| Formula | Space group | Case | Theory | Result |
|---|---|---|---|---|
| BrCdCl2Rb | P4/mmm, no. 123 | - | HSE06 | theoretical direct gap Eg,dir 3.239 eV; hole effective mass (harmonic mean over directions) 0.546 m_0 |
| Al2AsGaInSb3 | Pm, no. 6 | +2% (001) biaxial strain, out-of-plane dimension fixed | HSE06 | theoretical direct gap Eg,dir 0.157 eV; E_strained − E_unstrained 9.866 meV per atom; mean in-plane stress σ∥ (positive = tensile) 2.407 GPa |